B₄P₂AsSb (P4̄m2, tetragonal) was studied in r2SCAN+D4 (remark: doubtful: it includes the strain energy of another functional's geometry), where its formation energy per atom equals -0.11 eV atom⁻¹.
Hg₄Cu (I4/mmm, tetragonal) was studied in PET-OMat-S (machine-learned potential), where its formation energy per atom equals 0.15 eV atom⁻¹.